DFT results

We ran HSE06 on r²SCAN geometries on an In atom (neighbours O at 2.06, 2.07, 2.08 and 2.10 Å; nearest metal Zn at 3.01 Å; 3.78 Å from the defect) at an O vacancy holding one H (charge 0; as H on metal; the missing O was bonded to 1 Ga and 3 Zn; nearest metals Ga at 1.6 Å, Zn at 1.8 Å, Zn at 2.2 Å, Zn at 3.7 Å and Zn at 3.8 Å) in low-density amorphous InGaZnO4 (4.75 g/cm³) (remark: not checked against measurements; a learned potential made the glass; this method's Ga and In couplings were 30 to 70% too small in two measured radicals; the isotropic part lacks core polarization; this form is never the stable one in HSE06) and found that its isotropic ¹¹⁵In HFCC is 151 MHz, its ¹¹⁵In HFCC (smallest-magnitude principal component) is 147 MHz, its ¹¹⁵In hyperfine interaction along the principal axis of second-strongest coupling is 148 MHz and its largest-magnitude principal value of the ¹¹⁵In hyperfine tensor is 159 MHz.